Simulation summary

HSE run on SnPt2GeSe2 [P21] finished: calculated band gap = 0.64 eV